DFT results

| formula | symmetry | system | method | remark | substitution energy [eV] |
|---|---|---|---|---|---|
| orthorhombic MgB<sub>4</sub> | Pnma | N replacing B (NB) (4-fold site), 1 in 32 | DFT (PBEsol) | - | 0.91 |
| orthorhombic Mg<sub>2</sub>SiO<sub>4</sub> | Cmc2<sub>1</sub> | Ir replacing Mg (IrMg) (4-fold site), 1 in 12 | DFT (PBEsol) | - | 7.36 |
| rhombohedral BiSrBaSbO<sub>6</sub> | R3 | Rb replacing Ba (RbBa), 1 in 4 | hybrid DFT (HSE06) | doubtful: it includes the strain energy of another functional's geometry | 4.27 |
| cubic Pt<sub>4</sub>LaCa | F-43m | Pd replacing Pt (PdPt), 1 in 16 | DFT (PBEsol) | - | 0.36 |
| monoclinic Pb<sub>7</sub>STe<sub>6</sub> | C2/m | Sn replacing Pb (SnPb) (site 4 of 4), 1 in 21 | DFT (PBEsol) | - | 0.17 |
| MgSeO4 | Pnma | Au substituting for Mg, 1 in 8 | DFT (PBEsol) | - | 7.35 |
| BaCuBiTe3 | P-1 | Pb substituting for Bi, 1 in 6 | DFT (PBEsol) | doubtful | -0.25 |
| orthorhombic PdPtLa<sub>2</sub>Mg<sub>4</sub> | Amm2 | Ba replacing La (BaLa) (next to 10 Mg and 3 Pd), 1 in 6 | DFT (r2SCAN) | - | 0.69 |
| trigonal Ga<sub>5</sub>InS<sub>6</sub> | P3m1 | Pb replacing In (PbIn), 1 in 4 | MS-B86bl | doubtful: it includes the strain energy of another functional's geometry | 1.83 |
| orthorhombic Pt<sub>7</sub>HfCa<sub>2</sub>P<sub>3</sub> | F222 | Pd replacing Pt (PdPt) (site 2 of 4), 1 in 14 | DFT (r2SCAN) | - | 0.35 |
| fergusonite NbYO<sub>4</sub> | C2/c | H replacing O (HO) (4-fold site), 1 in 16 | hybrid DFT (HSE06) | - | 5.26 |
| 6H-SiC | P63mc | Sn substituting for C (site 3 of 3), 1 in 24 | DFT (r2SCAN) | doubtful: the cell, or its vacuum, may be too small for this result | 9.00 |
| tetragonal InCd<sub>2</sub>AgSe<sub>4</sub> | I-42m | Au replacing Ag (AuAg), 1 in 4 | PET-MAD-S 1.6 (machine-learned potential) | - | 0.66 |
| monoclinic Al<sub>2</sub>Zn<sub>3</sub>Si<sub>3</sub>N<sub>8</sub> | Pm | O replacing N (ON) (site 6 of 8), 1 in 16 | DFT (r2SCAN) | - | -0.90 |
| β-CuPd | - | Ir replacing Pd (IrPd), 1 in 16 | DFT (r2SCAN) | - | 1.19 |
| AgBC4N4 | P-43m | Pt substituting for B, 1 in 4 | MACE-MPA-0+D3(BJ) (machine-learned potential) | - | 1.78 |
| orthorhombic MnSe | Amm2 | Sb replacing Se (SbSe) (5-fold site), 1 in 12 | DFT (PBEsol) | doubtful | 1.59 |
| orthorhombic Zn<sub>3</sub>MgSr<sub>4</sub> | Pmm2 | Y replacing Sr (YSr) (next to 2 Mg and 5 Zn), 1 in 16 | DFT (PBEsol) | - | 0.21 |
| MgIrO4 | Pnc2 | P substituting for O (next to 2 Ir and 1 Mg), 1 in 16 | SevenNet-l3i5 (machine-learned potential) | - | 0.94 |
| monoclinic TiZrSe<sub>4</sub> | P2/m | Sc replacing Zr (ScZr), 1 in 4 | r2SCAN+D3(BJ) | - | 0.02 |
| LiNbO3-type SnZnO<sub>3</sub> | R3c | Ir replacing Sn (IrSn), 1 in 8 | DFT (PBEsol) | - | 3.82 |
| CaAu6Ge2 | P4/mmm | Zn substituting for Au (12-fold site), 1 in 24 | DFT (r2SCAN) | - | -0.37 |
| In5Al3P3As5 | Pm | Sb substituting for As (site 5 of 5), 1 in 10 | DFT (LDA) | doubtful: it includes the strain energy of another functional's geometry | 0.60 |
| cubic PbSe<sub>2</sub> | Pa-3 | Te replacing Se (TeSe), 1 in 16 | AM05 | doubtful: it includes the strain energy of another functional's geometry | 0.24 |
| tetragonal AlIn<sub>4</sub>As<sub>4</sub>Sb | I-4m2 | Cd replacing Al (CdAl), 1 in 5 | DFT (r2SCAN) | - | 0.97 |
| zircon VLuO<sub>4</sub> | - | Au replacing vanadium (Au<sub>V</sub>), 1 in 8 | mBEEF | doubtful: it includes the strain energy of another functional's geometry | 11.99 |
| tetragonal MnRb<sub>2</sub>F<sub>5</sub> | P4/mmm | Pb replacing Mn (PbMn), 1 in 4 | hybrid DFT (HSE06) | - | 4.14 |
| tetragonal ZnCN<sub>2</sub> | I-42d | Ga replacing Zn (GaZn), 1 in 12 | r2SCAN+D4 | - | 1.74 |
| monoclinic Nb<sub>4</sub>TaSe<sub>2</sub>S<sub>2</sub> | C2/m | Br replacing S (BrS), 1 in 6 | r2SCAN+SOC | doubtful: it includes the strain energy of another functional's geometry | 2.19 |
| Fe2Co3Ge | P-3m1 | Cr substituting for Fe (site 2 of 3), 1 in 12 | DFT (PBEsol) | - | 0.13 |
| ordered In₀.₅Ga₀.₂₅Al₀.₂₅P | Amm2 | Si atom occupying a P lattice site (SiP) (next to 2 Ga and 2 In), 1 of 24 replaced | DFT (r2SCAN) | - | 2.02 |
| chalcopyrite SnCdP<sub>2</sub> | I-42d | Na replacing Cd (NaCd), 1 in 10 | PET-OMat-S+D3(BJ) (machine-learned potential) | - | 0.49 |